First-principles data

Compound	Symmetry	Case	Method	Result
LiNi16Si24Te8	P3m1, no. 156	-	r²SCAN	density 5.65 g/cm³; energy above competing phases 96 meV/atom; cohesive energy 4.50 eV/atom; states at Fermi level 0.46 per eV per atom
CdZnSeS	P2221	-	r²SCAN	density 5.02 g/cm³; energy above competing phases 46 meV/atom; cohesive energy 2.83 eV/atom
PdTi16V7O40	P-1, no. 2	-	r²SCAN+U	density 4.50 g/cm³; energy above competing phases 58 meV/atom
InGa5Sb29	P3m1	-	r²SCAN+rVV10	density 6.33 g/cm³; energy above competing phases 37 meV/atom; cohesive energy 2.86 eV/atom; states at Fermi level 0.24 per eV per atom
Cu3Al2IrO6	C2/m, no. 12	-	r²SCAN+U	density 6.97 g/cm³; energy above competing phases 56 meV/atom
AgAl2	Fm-3m, no. 225	-	r²SCAN	density 4.86 g/cm³; cohesive energy 3.35 eV/atom; states at Fermi level 0.282 per eV per atom
Na3Ga3Te2O12	R-3c, no. 167	-	r²SCAN	density 4.44 g/cm³; energy above competing phases 103 meV/atom; cohesive energy 4.17 eV/atom
NiPt3Si4	Pm, no. 6	-	GGA-PBEsol	density 11.10 g/cm³; energy above competing phases 1 meV/atom; states at Fermi level 0.26 per eV per atom
Ba2CaZrH2O4	P4/mmm, no. 123	-	r²SCAN	density 5.01 g/cm³; energy above competing phases 59 meV/atom; cohesive energy 5.36 eV/atom
Gd4Lu2Al9SiO23N	C2, no. 5	-	r²SCAN	density 6.23 g/cm³; energy above competing phases 17 meV/atom; cohesive energy 6.72 eV/atom
Au4Ge5P3	P1, no. 1	-	r²SCAN	density 8.34 g/cm³; energy above competing phases 42 meV/atom; cohesive energy 3.70 eV/atom; states at Fermi level 0.23 per eV per atom
ordered Hf0.5Zr0.5N	R-3m, no. 166	non-spin-polarized	r²SCAN	density 10.44 g/cm³; cohesive energy 7.33 eV/atom; states at Fermi level 0.309 per eV per atom
RbZr2Au3Ga3	P-6m2, no. 187	-	r²SCAN+rVV10	density 8.98 g/cm³; energy above competing phases 28 meV/atom; cohesive energy 4.21 eV/atom; states at Fermi level 0.54 per eV per atom
InRe3N6	P-62m, no. 189	-	r²SCAN	density 10.57 g/cm³; energy above competing phases 23 meV/atom; cohesive energy 5.51 eV/atom
BaSr3In2O6Cl2	Cmm2, no. 35	-	r²SCAN+rVV10	density 5.37 g/cm³; energy above competing phases 24 meV/atom; cohesive energy 5.02 eV/atom
EuGe15SiTe31	P1, no. 1	-	r²SCAN+rVV10	density 5.42 g/cm³; energy above competing phases 52 meV/atom; cohesive energy 3.12 eV/atom
Ti2NS2	R-3m, no. 166	-	r²SCAN	density 3.82 g/cm³; energy above competing phases 79 meV/atom; cohesive energy 5.61 eV/atom; states at Fermi level 0.29 per eV per atom
Ta3C2	R-3m	-	r²SCAN	density 14.81 g/cm³; energy above competing phases 3 meV/atom; cohesive energy 8.53 eV/atom; states at Fermi level 0.24 per eV per atom
BaBi2O4	C2/c, no. 15	-	r²SCAN+U	density 6.69 g/cm³; energy above competing phases 31 meV/atom
YAlI2Br4	P-1, no. 2	-	r²SCAN+D4	density 3.77 g/cm³; energy above competing phases 25 meV/atom
NdTa2O6F	Imma, no. 74	-	r²SCAN+rVV10	density 7.27 g/cm³; energy above competing phases 80 meV/atom
BiAsTe3	C2/m, no. 12	-	r²SCAN+rVV10	density 6.92 g/cm³; cohesive energy 2.73 eV/atom
RbNbO3	R3m	-	r²SCAN	density 5.48 g/cm³; cohesive energy 5.82 eV/atom
KThIr3Ge3	P4/nmm	-	r²SCAN+rVV10	density 10.93 g/cm³; energy above competing phases 78 meV/atom; cohesive energy 5.89 eV/atom; states at Fermi level 0.39 per eV per atom